Computed values

| Compound | Case | Method | Remark | Preferred charge state in the p-type limit (Fermi level at the GaN VBM) [e] | Lowest-energy charge state with the Fermi level at the GaN CBM [e] |
|---|---|---|---|---|---|
| a Si dangling bond (backed by three N) with added Br near the interface of Si3N4 on the polar faces of GaN | 1.0 Å into the amorphous Si3N4 from interface 2, the N face, (000-1), of GaN against Si3N4 | HISS | one site in one model; shallow levels aren't counted; a lower structure may be missing; the passivant doesn't stay bonded at the defect; the defect moves or rebonds away from this site; a nearby site is lower; a lower state of another sort isn't counted; its rebonding leaves an atom further out short of a bond | 2 | 0.00 |
| V_O–H complex near the SiO2/GaN(1-100) interface | 0.7 angstroms inside the SiO2 (amorphous) from interface 1 | HISS | one site in one model; shallow levels aren't counted; the passivant doesn't stay bonded at the defect | 3 | 1 |